Computed values

Compound; Space group; lab value; Theory; Remark; E_f [eV/atom]
Ti3MoCu2; P4/mmm; -; HSE06 hybrid DFT; doubtful: it includes the strain energy of another functional's geometry; 0.0
Mo₂O₈V; No. 164; -; rev-vdW-DF2; -; -2.2
AgIn; No. 11; -; PET-OMAD-S (machine-learned potential); -; 0.0
B₂GaLuO₆; No. 148; -; HSE06 hybrid DFT; -; -2.7
Co₂Sc₃Zr₂; No. 12; -; SevenNet-l3i5 (machine-learned potential); -; -0.3
Ag₃PdSb₄Sr₂; No. 115; -; N12; doubtful: it includes the strain energy of another functional's geometry; -0.4
Mg8Rh2Au; C2/m; -; r2SCAN+SOC; doubtful: it includes the strain energy of another functional's geometry; -0.4
Mo₃Ni₄Ru₆Ta₃; No. 42; -; r2SCAN meta-GGA; -; 0.0
Ba2GeNAs; P21/m; -; optPBE-vdW; doubtful: it includes the strain energy of another functional's geometry; -0.8
S₂Sn; No. 227; S2Sn (berndtite, P-3m1): formation enthalpy -40 kcal/mol; MACE-MPA-0 (machine-learned potential); -; -0.4
CdPb₄S₃Te₂; No. 71; -; HSE06 hybrid DFT; -; -0.5
IrMg₂Zn₂; No. 15; -; BLYP; doubtful: it includes the strain energy of another functional's geometry; -0.4